According to DFT-HSE06, H interstitial in amorphous InGaZnO₄ (cooling rate 3 K/ps) (mean over 5 sites with 1 In + 1 Zn around the site, Fermi level at the conduction band minimum, against ½H2) (remark: a learned potential made the glass; not checked against measurements) has a formation energy of the defect with charge -1 (non-hydride configurations excluded at charge -1) of 1.14 eV.
According to DFT-r2SCAN, brittle cleavage parallel to the (101) crystallographic plane of NiSi (space group Pnma) (structure type: MnP, cell edges: b < a < c, plane spacing at cut: 0.71 Å, termination: Si (both sides)) has a cleavage stress σ at an opening of 0.15 Å (unrelaxed) of 17.0 GPa, a cleavage stress σ at an opening of 0.3 Å (unrelaxed) of 26.3 GPa, a cleavage stress σ at an opening of 0.45 Å (unrelaxed) of 31.1 GPa, a cleavage stress σ at an opening of 0.6 Å (unrelaxed) of 32.1 GPa, a cleavage stress σ at an opening of 0.8 Å (unrelaxed) of 30.1 GPa and a cleavage stress σ at an opening of 1.05 Å (unrelaxed) of 24.6 GPa.